Simulation summary

GaSb₂SiV₄ [I4/mcm] by r2SCAN meta-GGA => total magnetic moment per atom 0.00 μB per atom
orthorhombic ZnGeN2 [Pna21] by r2SCAN meta-GGA => energy released on O₂ uptake 4.99 eV per molecule, first-step O₂ uptake by mass 28.9 %
AgF₄Y [I4/mcm] by r2SCAN meta-GGA => heat of formation -3.35 eV/atom
Ba₂Cl₆Mg [P2₁/c] by r2SCAN meta-GGA => ε_elec from r2SCAN 2.94
CuF₆FeRb [P1] by r2SCAN meta-GGA => energy change from FM to the most stable non-FM ordering -61.5 meV per magnetic atom
AgCuF₈ [Imm2] by DFT (PBE) => mass per unit volume 3.91 g/cc, E_coh 2.40 eV/atom, total DOS at the Fermi energy 0.57 per eV per atom
LuAgTe2 [P3m1] by HSE06 hybrid DFT => computed smallest direct gap 2.50 eV
SrYb3O4 [Pm-3m] by r2SCAN meta-GGA => mass per unit volume 9.59 g/cc, decomposition energy ΔEd (compound minus competing phases) 61 meV per atom, E_coh 5.47 eV/atom, total DOS at the Fermi energy 0.40 per eV per atom
BaAs3 [C2/m] by HSE06 hybrid DFT => computed energy gap 0.00 eV
BaBeF₄ [Pnma] by r2SCAN meta-GGA => heat of formation -3.94 eV/atom
Ge₅Mn₆Pd₆ [P6̄2m], transition: Curie by PBE linear response, mean field => linear-response mean-field estimate of the Curie point 696 K
CILa [C2/m] by r2SCAN+rVV10 => mass per unit volume 5.42 g/cc, E_coh 5.57 eV/atom, total DOS at the Fermi energy 0.32 per eV per atom